| Compound | Symmetry | Case | Theory | Result |
|---|---|---|---|---|
| InAl2B5N8 | #156 | - | optB86b-vdW | density of electronic states g(E) within roughly 0.4 eV on either side of the Fermi level 0.197 states/eV per atom |
| VWO4 | Pmn21 | - | GGA-PBEsol | density of electronic states g(E) within roughly 0.4 eV on either side of the Fermi level 0.460 states/eV per atom; spin polarization near E_F 33.40 %; modulus of rigidity (Hill average) 54.77 GPa; Hill-averaged Young's modulus 139.6 GPa; highest spin magnetic moment among all atomic sites 1.148 μ_B; ν_VRH 0.274 |
| Ta4ReTe10 | #8 | +1% isotropic strain within the (001) plane | rVV10 | density of electronic states g(E) within roughly 0.4 eV on either side of the Fermi level 0.553 states/eV per atom; strain energy 1.338 meV per atom; ⟨σ_∥⟩ (tension positive) 0.792 GPa |
| Sc8Ru6CoRh | #65 | - | r²SCAN | density of electronic states g(E) within roughly 0.4 eV on either side of the Fermi level 0.682 states/eV per atom |